Calculated properties

HSE06 on r²SCAN geometries run on amorphous oxide with a metal composition of In:Ga:Zn = 1:3:6, hydroxyl's H at interstitial H (charge -1; with two electrons trapped on metals) (remark: such values missed their lab check, which had only other elements; a learned potential made the glass; some sites may ionize in a larger cell; some sites include a lasting rearrangement of the glass; most sites are probably less stable than at charge +1) finished: mean abs(C_Q) for ²H over the 3 sites whose O is coordinated to 1 In + 2 Zn = 0.246 MHz, mean abs(C_Q) of ²H over 4 sites where the attached O is coordinated by 2 Zn = 0.258 MHz, mean abs(C_Q) of ²H over 4 sites where the attached O is coordinated by 3 Zn = 0.262 MHz